transition-state theory on rev-vdW-DF2//r2SCAN+rVV10 gives the reaction [C5H14NSi]* + HfCl4 → Cl* + [C5H14NSi]HfCl3* at a full inhibitor layer of (dimethylamino)trimethylsilane (bound by SiMe3(NMe2) → SiC5H14N* + ½ H2; 0.9 per nm²) on clean NiSi(010) facet (space group No. 62 in the Pnma setting, shortest lattice vector b) (surface cell area 1.13 nm², p = 10 Pa) (remark: not checked against measurements; the slab has a lower form; with estimated vibrations) a log k (base 10, k in s⁻¹) for the surface reaction from the adsorbed state at 250 °C of -9.3.

rev-vdW-DF2 gives COH(ads) on W(110) a d(C_ads–W_surf), shortest of 2.10 Å, an intra-adsorbate C–O bond length of 1.37 Å and an intra-adsorbate O–H bond length of 0.98 Å.

HISS predicts that a Si dangling bond (backed by three Si, a centre of the Pb family) near the interface of SiO2 on Si0.75Ge0.25(110) strained to Si (0.9 Å into the Si0.75Ge0.25 from interface 1, total charge 0, reaction: Si• + H2O → Si-OH + H) (remark: one path at one site in one model; the bonds that change differ from those named; the released atom ends up bonded, not free; not checked against measurements) has an activation energy of the reverse reaction of 0.96 eV.

r2SCAN+rVV10//rev-vdW-DF2 predicts that the reaction Ru(EtCp)(dmpd)* → Ru(EtCp)* + dmpd* on Ru(0001) (dmpd: 2,4-dimethylpentadienyl) (remark: the same calculation in rev-vdW-DF2 missed its lab check; an adsorbed state has a lower form, perhaps behind a barrier; only an estimate, as no saddle converged) has an activation energy from the adsorbed reactant of 0.83 eV.

HSE predicts that La,Cl-codoped t-ZrO2 (P42/nmc) with 3.12% La on the cation sublattice and 1.56% Cl on the anion sublattice (fully relaxed, single Zr31LaO63Cl SQS) (remark: not checked against measurements; the tetragonal cell is distorted, and is tetragonal only on average) has a pseudocubic lattice parameter, shortest axis of 5.137 Å, an intermediate axis length of the pseudocubic unit cell of 5.154 Å and a longest pseudocubic lattice parameter of 5.322 Å.

DD-PBE0 gives amorphous InGaZnO4 containing one interstitial O2 molecule (for E_F at the CB minimum and a reservoir of O2 gas, at the edge of a void where it settles at charge 0 as triplet O2 with a 2.62 Å O–In bond, the remaining O having zero metal coordination) (remark: a learned potential made the glass; not checked against measurements, and a related check on crystals missed; without dispersion; one site in one model) a formation energy at charge 0 of 0.76 eV and a formation energy at charge -1 of -0.29 eV.

r2SCAN+rVV10 gives TiI4 on the bare copper (111) surface (non-dissociative adsorption, θ = 1.14 nm⁻²) a length of the shortest adsorbate-to-surface Ti-Cu bond of 2.35 Å, a length of the shortest adsorbate-to-surface I-Cu bond of 2.63 Å and a maximum adsorption-induced I–Ti bond length change of 0.368 Å.

DD-r2SCAN gives a platinum interstitial defect (Pt_i) in alpha-Al2O3 (R-3c) (ground-state configuration in each charge state) (remark: not checked against measurements) a (0/+1) level relative to the valence band maximum of 5.27 eV, a dε(+1/0)/dP, referenced to the VBM of 19 meV/GPa and a pressure derivative of the (+1/0) level depth below the conduction-band minimum of 32 meV/GPa.

GGA-PBEsol predicts that 6.25 cat.% Mo-doped tetragonal HfO2 (P42/nmc) with compensating vacancies on 3.12% of cation sites (fully relaxed, single Hf29Mo2O64 SQS) (remark: the same calculation in r2SCAN+rVV10 missed its lab check; the tetragonal cell is distorted, and is tetragonal only on average) has a mean static k value at fixed strain of 38.1, a smallest principal component of the clamped static dielectric tensor of 21.5, an intermediate principal component of the static permittivity tensor (clamped) of 41.4 and a greatest principal value of the static relative permittivity tensor at zero strain change of 51.4.

ωB97M-V//PBE0-D3(BJ) gives gaseous [V(NH2)4]2 (remark: spin-contaminated; a ground state's spin is unsure) a ground-state multiplicity of 1.

ωB97M-V//ωB97X-D3(BJ) predicts that the gas-phase protolysis CuCl + HN(CH3)2 → Cu(N(CH3)2) + HCl (remark: this method missed its lab check on transition metals' reaction enthalpies) has an enthalpy of reaction at 298 K of 152.0 kJ/mol, a ΔG of reaction at 100 °C and 1 bar of 153.9 kJ/mol, a ΔG of reaction at 200 °C and 1 bar of 154.1 kJ/mol, a ΔG of reaction at 300 °C and 1 bar of 154.2 kJ/mol and a ΔG of reaction at 400 °C and 1 bar of 154.2 kJ/mol.

LDA predicts that a bilayer van der Waals heterostructure of PtSe2 on HfS2 with parallel AbC AbC stacking (stacking written from the bottom layer up, anion sites capitalized, lattice mismatch fully accommodated by strain) (remark: not checked against measurements) has a spacing of the atomic planes bounding the van der Waals gap of 2.774 Å, an electrostatic potential offset between vacuum plateaus (top minus bottom) of -39.9 mV, a rigid-layer shear mode frequency of 19.0 1/cm and a rigid-layer breathing mode frequency of 30.9 1/cm.

ωB97M-V//ωB97X-D3(BJ) gives the gas-phase dissociation HfF2Cl2 → HfFCl2 + F (remark: not checked against measurements) a bond dissociation energy at 0 K of 6.88 eV.

GGA-PBEsol predicts that BaTiO3 (P4mm) (tetragonal perovskite structure, in tension along [100], other stresses relaxed) (remark: in r2SCAN the structure is unstable, or nearly so, even before it's strained) has a true stress in tension at 15% strain of 19.7 GPa, a true stress in tension at 17.5% strain of 20.7 GPa, a true stress in tension at 20% strain of 21.4 GPa, a true stress in tension at 22.5% strain of 21.6 GPa, a true stress in tension at 25% strain of 21.7 GPa and a true stress in tension at 27.5% strain of 21.5 GPa.

LAK on r2SCAN geometries gives an O atom (bonded to 5 Zn; 2.92 Å from the defect) at interstitial H (charge -1; as H on metal; nearest metals Zn at 1.6 Å, In at 2.1 Å, Zn at 2.6 Å, Zn at 3.2 Å and Zn at 3.2 Å) in amorphous indium zinc oxide with an atomic In:Zn ratio of 1:5 (remark: such values missed their lab check; a learned potential made the glass; usually not the lowest form at this charge) a ¹⁷O quadrupole coupling constant (C_Q) of 1.13 MHz.

HSE gives an oxygen divacancy (VO–VO) in monoclinic HfO2 (charge +1, spin 1/2, on the O site with 4 Hf at a mean 2.20 Å and the O site with 3 Hf at a mean 2.08 Å, about C1 symmetry, nucleus: Hf with 6 O at 2.03 to 2.23 Å, 5.19 Å from the atom with the most spin) a spin density integrated over the atom's Voronoi cell of 0.032 electrons, a local p-channel spin population (PAW-sphere projection) of 0.001 electrons and a d-projected spin magnetization within the atom's PAW sphere of 0.009 electrons.